r²SCAN run on Bi2 O5 Ti1 [Cmc21] finished: total magnetic moment per atom = 0.00 μB per atom
r²SCAN+U run on Ba14 Gd1 Na1 Ni16 O32 [Pm] finished: shear modulus of elasticity = 28 GPa, Young modulus = 74 GPa
HSE06+D3 run on Cl6 Cu2 Hf1 [R-3] finished: calculated minimum direct band gap = 3.71 eV, calculated fundamental gap including spin–orbit effects = 3.48 eV, volumetric mass density = 4.27 g/cc, energy above the lowest-energy combination of other phases = 3 meV/atom
r²SCAN+D4 run on Ag15 Br18 Ga1 Li2 [P31m], spin-restricted finished: formation energy = -0.54 eV per atom
r²SCAN+rVV10 run on S1 Ta1 Zr1 [P4/nmm] finished: total magnetic moment per atom = 0.00 μB per atom
r²SCAN+U+rVV10 run on CuCr2O7 [P21], (001) surface finished: IP = 8.51 eV
r²SCAN+U run on columbite-type nickel(II) metavanadate finished: volumetric mass density = 4.81 g/cc, energy above the lowest-energy combination of other phases = 7 meV/atom
r²SCAN run on Ge6 Pt11 [C222], neutral V_{Pt} finished: total magnetic moment change ΔM upon vacancy formation = 0.00 μB
HSE06 run on N2 Na1 V1 [R32] finished: calculated electronic band gap = 1.76 eV
r²SCAN run on C8 Cl3 S1 Sc4 Zr6 [P-3m1] finished: calculated electronic band gap = 0.00 eV
r²SCAN run on sainfeldite (Ca5(HAsO4)2(AsO4)2·4H2O) finished: volumetric mass density = 2.99 g/cc, energy above the lowest-energy combination of other phases = 0 meV/atom, cohesive energy per atom = 4.50 eV per atom [experiment: density 3.04 g/cm³ (sainfeldite)]
r²SCAN+rVV10 run on Be3 Ti1 (11-26) [R-3m] finished: work function Φ = 4.45 eV
r²SCAN run on Zr3TaC3Bi2 [P3m1] finished: formation energy = -0.75 eV per atom
r²SCAN run on Al1 Ti1 Zn2 [P4/mmm] finished: volumetric mass density = 5.79 g/cc, energy above the lowest-energy combination of other phases = -13 meV/atom, cohesive energy per atom = 3.16 eV per atom, electronic DOS g(E_F) = 0.35 per eV per atom
HSE06 run on Ge1 Mg14 Te16 [I-42m] finished: calculated electronic band gap = 1.15 eV
r²SCAN+rVV10 run on In4 Mg4 Sn1 Te12 [C2] finished: B_0 = 26 GPa
r²SCAN run on Co2 Ir1 Ta1 [I4/mmm] finished: max. atomic moment = 1.19 μB, net magnetization = 0.19 T, modulus of the electron spin polarization P(E_F) = 29 %, energy by which FM order is favored over the best competing order = -8 meV per magnetic atom
r²SCAN run on Cd2 Ir3 Sc4 [I4/mmm] finished: volumetric mass density = 9.91 g/cc, energy above the lowest-energy combination of other phases = 2 meV/atom, cohesive energy per atom = 5.25 eV per atom, electronic DOS g(E_F) = 0.24 per eV per atom
r²SCAN run on In2 O6 Sn1 Zn1 [R3] finished: total magnetic moment per atom = 0.00 μB per atom
r²SCAN run on Cu1 Sb1 Sc1 [P3m1], elements: metals (remark: another defect is cheaper) finished: lowest formation energy of an A_B + B_A antisite defect pair = 1.81 eV
r²SCAN+U run on FeCrO(PO4) [C2/c] finished: cell volume per atom = 11.0 Å³/atom
r²SCAN+rVV10 run on Be2 In1 N4 Ta1 [I-42m] finished: volumetric mass density = 7.01 g/cc, energy above the lowest-energy combination of other phases = 149 meV/atom, cohesive energy per atom = 5.60 eV per atom
r²SCAN+U run on Na2Mn2Si2O7 [P21/c], neutral O vacancy finished: total magnetic moment change ΔM upon vacancy formation = 0.00 μB
r²SCAN run on Rh1 Se1 Si1 [P21/c] finished: cell volume per atom = 17.2 Å³/atom